{"compound": "zircon-type calcium chromate(VI)", "method": "PBE", "formation energy per atom [eV/atom]": -2.40, "expt.": "formation enthalpy = -1379 kJ/mol, or -2.382 eV/atom (tetragonal)"}
{"compound": "cubic palladium diarsenide", "space_group": "Pa-3, no. 205", "method": "r2SCAN", "calculated VBM–CBM gap [eV]": 0.00}
{"compound": "orthorhombic CaVO3", "method": "r2SCAN", "remark": "the magnetic order is undecided", "largest site-resolved magnetic moment [μ_B]": 0.81, "spontaneous magnetization [T]": 0.22, "absolute DOS spin polarization at EF [%]": 100, "magnetic energy difference ΔE = E_other − EFM (lowest-energy other order) [meV per magnetic atom]": 4}
{"compound": "rhombohedral CuRhF6", "space_group": "R-3, no. 148", "method": "r2SCAN", "formation energy per atom [eV/atom]": -1.78}
{"compound": "BaAg2TiSe4", "space_group": "Ama2", "method": "HSE06", "calculated VBM–CBM gap [eV]": 1.86}
{"compound": "rhombohedral HfCo3B2", "space_group": "R-3m, no. 166", "method": "r2SCAN", "calculated VBM–CBM gap [eV]": 0.00}
{"compound": "orthorhombic Ru2As", "space_group": "Pnma, no. 62", "method": "r2SCAN", "volume [Å^3/atom]": 13.9}
{"compound": "CrOF", "space_group": "Pmmn", "method": "r²SCAN+rVV10", "volume [Å^3/atom]": 10.7}